Calculated properties

crystal, space group, theory, magnetization M [Bohr magnetons per atom]
trisilver phosphate, "C2/c, no. 15", r2SCAN, 0.0
Zn₃AsI₃, "Amm2, no. 38", r2SCAN, 0.0
Ga₃CuLa, "I4mm, no. 107", r2SCAN, 0.0
ZnMgTe₂, "I4̄2d, no. 122", r2SCAN+rVV10, 0.0